{"compound": "clean Si(100)-p(2×2) with buckled dimers", "system": "band of the symmetric N-C stretch of CH3 bonded to N (mixed with the rock of CH3 bonded to N; the higher in wavenumber of 2 such; 2 modes per cell) at the reacting site after the step HfCp(NMe2)3 → Hf(C5H5)(NMe2)2* + NMe2*, simulation cell of 1.2 nm²", "method": "rev-vdW-DF2", "remark": "the product may have lower forms", "average length of the stretching bonds [Å]": 1.457}
{"compound": "CH3C(CH)NH2 adsorbed on Pt(111)", "method": "rev-vdW-DF2", "nearest surface Pt distance from adsorbate C [Å]": 2.03, "nearest surface Pt distance from adsorbate N [Å]": 2.15, "maximum C–C bond distance in the adsorbate [Å]": 1.52, "r(C–N) within the adsorbate [Å]": 1.50}